First-principles data

crystal & space group & system & functional & OH adsorption energy (HSE06) [eV] & E_ads(Cl) from HSE06 [eV] & ΔE_ads(Cl) − ΔE_ads(OH) (HSE06) [eV] \\
\hline
SrIr₂Zn₉ & I4₁/amd & (110) face & the study of adsorption in HSE06 (starting from r2SCAN's structures) & -1.05 & -1.89 & -0.842 \\